Computed values

DFT (PBEsol) run on Co3Ni4Al7 [Pm], neutral Co-site vacancy (V_{Co}) (site 2 of 3), 28-atom cell finished: D(E) averaged from about 0.4 eV below to about 0.4 eV above EF = 0.527 states/eV per atom
DFT (r2SCAN) run on ThIrBi, (110) film, about 7 Å thick, with Sc for the outermost Th finished: work function φ = 4.00 eV
DFT (PBEsol) run on Fe3Co4 [I4/mmm], neutral interstitial C (C_{i}), 35-atom cell, Fe-rich finished: formation energy = 1.12 eV
hybrid DFT (HSE06) run on Ca2YAg [P4mm], neutral Y-site vacancy (V_{Y}), 32-atom cell, from the pure elements (remark: doubtful: it includes the strain energy of another functional's geometry) finished: formation energy = 1.06 eV
optPBE-vdW run on BaCu3S3 [R-3], neutral interstitial Ba (Ba_{i}), 28-atom cell, from the pure elements (remark: doubtful: it includes the strain energy of another functional's geometry) finished: formation energy = -3.14 eV
DFT (r2SCAN) run on ZrTiN [C2/m], neutral N-site vacancy (V_{N}), 36-atom cell finished: D(E) averaged from about 0.4 eV below to about 0.4 eV above EF = 0.694 states/eV per atom
PET-OMAD-S (machine-learned potential) run on Bi3AsSe3 [P21/m], Cl atom occupying a Se lattice site (Cl_{Se}) (site 1 of 3), 1 in 12 (remark: doubtful: the cells may differ in a second way, such as a distortion that only some of them made, so their differences needn't come from the stated change) finished: substitution energy E_sub = -1.07 eV
PBEsol+DMFT run on NbTe2 [Cm] finished: max. long-lived d moment (PM state) = 0.296 μB, largest instantaneous d-electron local moment = 1.761 μB, ratio of the quasiparticle effective mass to the band mass = 1.191
DFT (LDA) run on (100) Y2Mo2Ge2C surface [C2/m], 4.6 Å film (remark: doubtful: it includes the strain energy of another functional's geometry) finished: surface energy σ = 2.51 J/m²
hybrid DFT (HSE06) run on MoW8Ir3Pt3Al9 [P1] (remark: doubtful: the cell isn't fully relaxed) finished: average volume per atom = 15.1 A^3/atom
LDA+U run on Mn2HfWO8 [Cmmm] (remark: not the ground state) finished: largest on-site spin moment = 3.813 μB
DFT (PBEsol) run on Mg6RhIn2 [P31m], Ga atom occupying an In lattice site (Ga_{In}), 1 in 12 finished: substitution energy E_sub = -0.03 eV
GAM run on SbSeCl [P63mc], isolated sheet, 2 layers (remark: doubtful) finished: CBM depth below vacuum = 5.97 eV
hybrid DFT (HSE06) run on LiBa4Sb3O12 [Im-3m], Sr atom occupying a Ba lattice site (Sr_{Ba}), 1 in 8 (remark: doubtful: it includes the strain energy of another functional's geometry) finished: substitution energy E_sub = 0.10 eV
hybrid DFT (HSE06) run on (11-20) BaIrGeO6 surface [P312], 10.2 Å film (remark: not the ground state) finished: largest on-site spin moment = 1.341 μB
DFT (PBEsol) run on YScInN3 [P4/nmm] finished: ΔHf = -1.19 eV per atom
GAM run on AgCu2SbTe4 [I-42m], I atom occupying a Te lattice site (I_{Te}), 1 in 20 finished: D(E) averaged from about 0.4 eV below to about 0.4 eV above EF = 0.442 states/eV per atom
WC run on AgSn2Bi [P21/m], (100) surface, 7.9 Å film finished: D(E) averaged from about 0.2 eV below to about 0.2 eV above EF = 0.382 states/eV per atom
rev-vdW-DF2 run on (11-20) SnTe2 surface [P-3m1], 10.7 Å film finished: work function φ = 4.88 eV
hybrid DFT (HSE06) run on Pt6Ag2Zn [Fmmm] finished: calculated energy band gap = 0.00 eV
DFT (PBEsol) run on Ba2GaTe4 [P21/m], Bi substituting for Te (site 2 of 3), 1 in 16 (remark: doubtful: the k-mesh, or the interpolation on it, may be too coarse) finished: D(E) averaged from about 0.4 eV below to about 0.4 eV above EF = 0.257 states/eV per atom
PET-MAD-S 1.6 (machine-learned potential) run on Ta4WMo [P4/mmm], (110) surface, 6.8 Å film finished: surface energy σ = 2.86 J/m²
hybrid DFT (HSE06) run on SrPtGa [P-6m2], (11-20) surface, 4.3 Å film finished: calculated energy band gap = 0.00 eV
WC run on W4Ni3 [Cm], (010) surface, 4.0 Å film (remark: doubtful: the cell's symmetry or starting geometry may have kept it from a lower structure) finished: D(E) averaged from about 0.2 eV below to about 0.2 eV above EF = 1.321 states/eV per atom
rev-vdW-DF2 run on beta-MgMoO4, Pt atom occupying a Mg lattice site (Pt_{Mg}) (site 1 of 2), 1 in 8 finished: net spin magnetisation per cell = 1.999 μB, largest on-site spin moment = 1.244 μB
hybrid DFT (HSE06) run on FeSi4As2P2 [P1] finished: lattice parameter a = 4.925 Å, lattice constant b = 5.656 Å, unit-cell parameter c = 6.147 Å, density = 4.195 g/cm³, avg. NN distance rNN = 2.270 Å, average distance from P to its 4 nearest neighbors = 2.307 Å
DFT (PBEsol) run on RbBr2Cl [Cm] (remark: doubtful) finished: harmonic mean of the directional hole effective masses = 2.169 m₀
hybrid DFT (HSE06) run on (010) BeZnS2 surface [Cm], 3.6 Å film finished: calculated energy band gap = 4.77 eV
DFT (PBEsol) run on Ti2CrCo [Fm-3m], Zr atom occupying a Ti lattice site (Zr_{Ti}), 1 in 16 finished: substitution energy E_sub = 0.66 eV
optB88-vdW run on TiRh2Ge [I4/mmm] finished: calculated energy band gap = 0.00 eV
DFT (r2SCAN) run on (110) Co2AlSi surface [P4/mmm], 11.4 Å film finished: D(E) averaged from about 0.2 eV below to about 0.2 eV above EF = 0.579 states/eV per atom
DFT (PBEsol) run on scheelite-type BaMoO4, P atom occupying a Mo lattice site (P_{Mo}), 1 in 4 finished: net spin magnetisation per cell = 1 μB, largest on-site spin moment = 0.175 μB